Within GGA-PBE, the point defect V(Ti)[0] in titanium(IV) oxide-II (Pbcn, No. 60) (supercell of 24 atoms, under oxygen-rich conditions) (remark: doubtful: it includes the strain energy of another functional's geometry) is found to have a formation energy of 5.89 eV.

Within GGA-PBE, monoclinic hafnium zirconate (C2/m, No. 12) is found to have a formation energy of -3.37 eV per atom.